DFT results

Compound, System, Functional, Remark, Harmonic wavenumber [cm⁻¹], Harmonic frequency of the deuterated isotopologue (D replacing H) [cm⁻¹]
α-cristobalite SiO₂(101) with a single-silanol density of 4.9 nm⁻², "band of the O-H stretch of weakly hydrogen-bonded OH bonded to Si (the lower in wavenumber of 2 such; one mode per cell) at the reacting site after the step O-MoOCl3* + H → O-MoOCl2* + HCl (earlier: MoOCl4 binds at O-H and loses Cl as HCl), 1.6 nm² cell", r²SCAN+rVV10, such values missed their lab check in r2SCAN+rVV10; the product may have lower forms, 3702, 2697